Formula	Symmetry	Theory	n_∞	Optical permittivity ε_opt	Index of refraction at 589 nm	Optical anisotropy Δn in the long-wavelength limit	Birefringence value (Δn) at λ = 589 nm	Direct absorption onset at α = 1 μm⁻¹ [eV]
SnSiO3	R-3	r2SCAN+rVV10 shifted to the HSE06 gap	2.05	4.20	2.13	0.068	0.099	3.90
LiPaGeS4	Imma	r2SCAN shifted to the HSE06 gap	2.62	6.89	2.97	0.151	0.167	2.10